r²SCAN+rVV10 gives MnSbO (space group P4/nmm) a mean Bader atomic volume of manganese of 11.5 Å³, a mean Bader atomic volume of antimony of 32.4 Å³ and a mean Bader atomic volume of oxygen of 14.3 Å³.